DFT results

Calculations on Al<sub>3</sub>Cu<sub>7</sub> (Cm) with DFT-r2SCAN yield a N(E) within ~0.2 eV of E<sub>F</sub> of 0.214 states/eV per atom.
Calculations on Zr<sub>4</sub>BN<sub>3</sub> (Pm-3m) (pressurized to 8 GPa) with DFT-PBEsol yield a N(E) within ~0.2 eV of E<sub>F</sub> of 0.305 states/eV per atom.
Calculations on WPd6Ga (P4/mmm) (+1% biaxial strain in the (100) plane) with DFT (LDA) yield a N(E) within ~0.2 eV of E<sub>F</sub> of 0.718 states/eV per atom.
Calculations on Nb<sub>2</sub>Mo<sub>5</sub> (I4/mmm) with DFT-PBEsol yield a N(E) within ~0.2 eV of E<sub>F</sub> of 0.535 states/eV per atom, an arithmetic mean of the Voigt and Reuss shear moduli of 109.8 GPa, a Hill-averaged Young's modulus of 287.7 GPa, an elastic constant C<sub>11</sub> of 452.5 GPa, an elastic constant C<sub>12</sub> of 154.0 GPa and an elastic constant C<sub>13</sub> of 153.1 GPa.
With DFT-PBEsol, we obtain for Pt<sub>2</sub>Te (P6<sub>3</sub>/mmc) a N(E) within ~0.2 eV of E<sub>F</sub> of 0.468 states/eV per atom, an arithmetic mean of the Voigt and Reuss shear moduli of 44.88 GPa, a Hill-averaged Young's modulus of 123.9 GPa, an elastic constant C<sub>11</sub> of 216.2 GPa, an elastic constant C<sub>12</sub> of 147.4 GPa and an elastic constant C<sub>13</sub> of 147.6 GPa.
Calculations on Al (Fm-3m) with DFT-PBEsol yield a N(E) within ~0.2 eV of E<sub>F</sub> of 0.383 states/eV per atom and a mean magnitude of the group velocity on the Fermi surface of 14.92 10⁵ m/s.
Calculations on NiAuPd<sub>3</sub>Ag (P-6m2) with optPBE-vdW yield a N(E) within ~0.2 eV of E<sub>F</sub> of 1.543 states/eV per atom, a spin polarization ratio near the Fermi energy of -61.02 % and a maximum atom-resolved spin moment of 0.688 Bohr magnetons.
Calculations on UBiTe (P4/nmm) (+1% biaxial strain in the (001) plane) with DFT-r2SCAN yield a N(E) within ~0.2 eV of E<sub>F</sub> of 0.806 states/eV per atom, a spin polarization ratio near the Fermi energy of 78.65 %, a maximum atom-resolved spin moment of 2.722 Bohr magnetons, a strain energy of 2.821 meV/atom and a mean in-plane stress σ<sub>∥</sub> (positive = tensile) of 1.377 GPa.